DFT results

trigonal In3Ir2Co (P-3m1) (in the CoNi2In3 lattice) was studied in rVV10, where its net spin moment equals 0.14 μB/atom.